Simulation summary

- Sc4MgPtCu2 (space group R-3m): r²SCAN unscreened free-electron (Drude) plasma energy 3.39 eV, lowest principal unscreened plasma frequency 3.08 eV, position of the lowest plasmon resonance 12.93 eV, quasi-static Q_LSPR (−ε1/ε2) at 633 nm 0.19, solar absorptance αs (opaque) 42 %, luminous transmittance of a 10 nm thick film 35 %
- Au3TaTe4 (space group P-43m): r2SCAN+rVV10 tantalum electric field gradient (Vzz) 0.00 ×10²¹ V/m², tellurium electric field gradient (Vzz) -15.9 ×10²¹ V/m², asymmetry parameter η of the Te EFG tensor 0.00
- K2Cu2OsO6 (space group R-3m): r2SCAN+U calculated direct gap Eg^dir 0.39 eV, calculated band-gap energy (incl. SOC) 0.23 eV, calculated direct band gap with SOC 0.26 eV
- Mg2Ru2As (space group P4/mbm): r²SCAN ΔEf -0.30 eV/atom